crystal; space group; system; method; result
Li2CoMnO4; P2/c; -; r²SCAN; maximum atom-resolved spin moment 2.890 Bohr magnetons
Mo3Ni; Pm-3m; lattice fixed to that of Fe3Ni; PBEsol; "maximum atom-resolved spin moment 0.000 Bohr magnetons; Poisson's ratio from the Hill-averaged bulk and shear moduli 0.364; polycrystalline longitudinal sound velocity 8.870 km s⁻¹; transverse acoustic velocity v_T in polycrystalline form 4.105 km s⁻¹; elastic Debye temperature θ_D 627.9 K"